First-principles data

GGA-PBEsol predicts that an Y atom occupying a La lattice site (YLa) (site 1 of 4) in H-type La2Si2O7 in P-1 (substituted fraction x = 1/8) has a computed largest Eg near the Fermi energy of 4.726 eV and a computed E_LUMO − E_HOMO of 4.726 eV.

HSE predicts that the (11-20) facet of TaNb2C2 in R-3m (7.8 Å thick) has a vacuum work function of 3.28 eV.

r²SCAN+rVV10 predicts that the (100) facet of LaCoAl in Pbcm (5.6 Å thick) has a computed Eg of 0.00 eV.

GAM gives a neutral Ag-on-S antisite defect (AgS) (5-fold site) in Ag3Bi3ZrS8 in R-3m (30-atom supercell, referenced to the pure elements) (remark: doubtful: it includes the strain energy of another functional's geometry) a defect formation energy of 2.25 eV.

r²SCAN gives the (11-20) surface of TlCdSbCl6 in P312 (3.4 Å film) a surface energy γ of 0.20 J/m².

HSE predicts that the (101) facet of Co5Si in P4/mmm (9.9 Å thick) (remark: doubtful: the cells may be in different spin or electronic states, so their differences needn't come from the stated change) has a magnetic moment per atom of 1.43 μB/atom.

HSE predicts that the (100) facet of CaCu9Cd2 in P4/mbm (8.3 Å thick) has a vacuum work function of 4.25 eV.

GGA-PBEsol predicts that the (001) facet of Ba2Ag2S2Se in C2/m (17.8 Å thick) has an ionization potential (IP) of 4.31 eV.

r²SCAN predicts that an Ag atom occupying a Mg lattice site (AgMg) (next to 2 Al, 2 In and 8 Mg) in Mg6InAl in P4/mmm (4.17% Ag doping) has a density of states N(E) averaged over approximately EF ± 0.4 eV of 0.382 states/eV per atom.

vdW-DF-C09 gives the (11-20) facet of CsSnBi in P63mc (9.2 Å thick) a surface energy γ of 0.50 J/m².

vdW-DF-cx gives the (101) facet of Sc5IrNi4 in P4/mmm (9.2 Å thick) a vacuum work function of 2.92 eV.

HSE gives the (11-20) facet of BaMg2Au in R3m (9.6 Å thick) (remark: doubtful: it includes the strain energy of another functional's geometry) a surface energy γ of 0.60 J/m².

r²SCAN+D3(BJ)-ATM predicts that an Ag atom occupying a Mg lattice site (AgMg) (site 4 of 7) in Mg14YSn in Amm2 (substituted fraction x = 1/42) has a substitution energy of -0.30 eV.

HSE gives the (11-20) facet of CsNaCd2Sb2 in P-3m1 (4.8 Å thick) a computed minimum direct band gap of 1.335 eV.

r²SCAN gives neutral H at an interstitial site (H_i) in K5PtAuO2 in P4/mmm (36-atom supercell, referenced to the pure elements) a defect formation energy of -0.06 eV.

DFT-LDA gives a neutral vacant Th site (VTh) in ThS2 in Fm-3m (S-rich limit, 48-atom supercell) (remark: doubtful: it includes the strain energy of another functional's geometry) a defect formation energy of 4.90 eV.